{"formula": "melt-quenched amorphous B56Si22H14O8 (mass density 1.694 g cm⁻³)", "xc": "r2SCAN+rVV10", "remark": "a learned potential made the glass; this method failed its lab check; its conductivities tend to be low", "Allen–Feldman thermal conductivity κ_AF at T = 100 K [W/m·K]": 0.260, "Allen–Feldman thermal conductivity κ_AF at T = 150 K [W/m·K]": 0.361, "Allen–Feldman thermal conductivity κ_AF at T = 200 K [W/m·K]": 0.428, "Allen–Feldman thermal conductivity κ_AF at T = 250 K [W/m·K]": 0.473, "Allen–Feldman thermal conductivity κ_AF at T = 400 K [W/m·K]": 0.543, "Allen–Feldman thermal conductivity κ_AF at T = 500 K [W/m·K]": 0.565}
{"formula": "amorphous In84Si16 oxide", "xc": "r2SCAN+rVV10", "remark": "a learned potential made the glass", "300 K min. thermal conductivity (Cahill-Pohl) [W/m·K]": 0.90, "Cahill minimum lattice thermal conductivity κ_min at high temperature [W/m·K]": 1.0, "longitudinal sound speed c_L [km/s]": 4.99, "shear wave velocity [km/s]": 2.50}